Task: estimate the r²SCAN+rVV10 result for a (11-20)-oriented surface of ordered Zn0.5Hg0.5Te [R3m, #160] (11.3 Å film).
Answer: ionization potential 5.23 eV